Compound	Space group	System	Functional	Remark	Result
(100)-oriented BaAg₂SiSe₂Te₂ surface	C2, monoclinic	d_slab = 14.7 Å	HSE06	doubtful: the cells may differ in a second way, such as a distortion that only some of them made, so their differences needn't come from the stated change	calculated smallest direct gap 1.935 eV
Hf₂VZn	P4/mmm, tetragonal	Zn(Hf)× defect, calculated in a cell of 32 atoms	PBEsol	doubtful	density of states N(E) averaged over approximately E_F ± 0.4 eV 1.139 states/eV per atom; electron spin polarization in an energy window around E_F -1.10 %; cell spin magnetic moment 0.692 μ_B; maximum atom-resolved spin moment 0.826 μ_B
(110)-oriented InSnI₃ surface	C2/m, monoclinic	d_slab = 17.2 Å	r2SCAN+rVV10	doubtful: it includes the strain energy of another functional's geometry	γ_surf 0.19 J m-2
(010)-oriented Y₇Pd₂S₂ surface	Imm2, orthorhombic	d_slab = 7.4 Å	HISS	doubtful: it includes the strain energy of another functional's geometry	γ_surf 1.45 J m-2
InGa₂AlAs₄	Amm2, orthorhombic	V(Ga)× defect, 64-atom simulation cell, with respect to the elemental phases	SevenNet-l3i5 (machine-learned potential)	-	energy of formation 1.82 eV
Co₂Pt₃Cu	P4/mmm, tetragonal	-	PBEsol	-	density of states N(E) averaged over approximately E_F ± 0.2 eV 0.871 states/eV per atom; electron spin polarization in an energy window around E_F -52.53 %; arithmetic mean of the Voigt and Reuss shear moduli 108.2 GPa; aggregate Young's modulus Y (VRH) 282.6 GPa; C11 438.8 GPa; C12 115.5 GPa
alpha-triniobium octabromide	-	-	MGGAC	-	density of states N(E) averaged over approximately E_F ± 0.4 eV 0.254 states/eV per atom
SrH2PbO2Br2	Cm	(010) surface, 6.0 Å film	sX-LDA	-	calculated smallest direct gap 3.798 eV
CaSnBr₄	C2/m, monoclinic	V(Ca)× defect, calculated in a cell of 36 atoms	r2SCAN+rVV10	-	calculated width of the largest electronic gap close to E_F 1.807 eV; calculated energy gap between occupied and unoccupied states 0.544 eV
MgCd₃Zn₄O₈	Pm, monoclinic	Ga(Cd) defect (site 3 of 3), site fraction 1/6	r2SCAN	-	a-axis lattice constant 5.803 angstrom; b-axis length 3.362 angstrom; c 10.78 angstrom; average distance from the dopant site to its 4 nearest neighbors 1.879 angstrom; change in average atomic volume -1.542 %
Zn2SiO4	I-42m	(100) surface, 7.1 Å film	PBEsol	-	valence band maximum below the vacuum level 7.76 eV
PoSbBr	P3m1, trigonal	freestanding sheet, N = 4 layers	HISS+SOC	doubtful	electron work function 6.75 eV